First-principles data

r²SCAN predicts that MgCoGa₃ [Pnma] has an imaginary part of the interband dielectric function at 3 eV of 19 and an imaginary part of the interband dielectric function at 5 eV of 7.9.
HSE06 predicts that Ag₃AmF₈ [C2/m] has a calculated minimum direct energy gap of 0.88 eV.
r2SCAN+rVV10 predicts that C₂₂H₁₆F₆O₂S₂ [P1̄] has a C11 of 19.4 GPa, a C12 of 9.4 GPa, a C13 of 11.3 GPa, a C22 of 13.8 GPa, a C23 of 9.4 GPa and a C33 of 17.4 GPa.
r2SCAN+rVV10 gives ZrSnBi [P4/nmm] a C11 of 155 GPa, a C12 of 72.2 GPa, a C13 of 46.1 GPa, a C33 of 169 GPa, a C44 of 50.5 GPa and a C66 of 90.4 GPa.
r2SCAN+rVV10 gives Ba₆AgTe₂I₃ [C2/m] an Ag spin moment magnitude (with SOC) of 0.21 μ_B.
r2SCAN+rVV10 predicts that Ba₄Te₃Se [Cmmm] has a nearest-neighbour bond length d(Ba–Se) of 3.39 angstrom and a nearest-neighbour bond length d(Ba–Te) of 3.46 angstrom.
r2SCAN + spin-orbit coupling gives CdHCl₃ [P2₁/m] a spin splitting of the valence band of 0.00 meV, a spin-splitting coefficient αVB of 0.00 eV Å, a spin splitting of the conduction band of 0.00 meV and a conduction band spin splitting parameter αc of 0.00 eV Å.
r²SCAN gives Rb₃RhF₇ [Cm] an average volume of rubidium atoms by Bader partitioning of 26.9 Å3, an average volume of rhodium atoms by Bader partitioning of 10.5 Å3 and an average volume of fluorine atoms by Bader partitioning of 16.4 Å3.